Calculated properties

[HSE06 ΔSCF on r²SCAN geometries] a-InGaZnO4 obtained at a quenching rate of 3 K ps⁻¹, In atom (with a share of the trapped electrons; neighbours O at 2.13, 2.15, 2.19 and 2.33 Å; nearest metal Ga at 2.73 Å; 4.96 Å from the defect) at an O vacancy holding one H (charge -1; as H on metal; the missing O was bonded to 3 Ga; nearest metals Ga at 1.9 Å, Ga at 2.4 Å, Ga at 2.5 Å, Ga at 2.7 Å and Zn at 3.4 Å) (remark: not checked against measurements; a learned potential made the glass; it may ionize in a larger cell; metals trap two of the electrons, and in HSE06 such forms are almost never as stable as charge +1; without the cell's charged background, about 0.2 eV higher per unit of positive charge): In 3d core-level binding energy shift relative to the In average in the defect-free film = -0.38 eV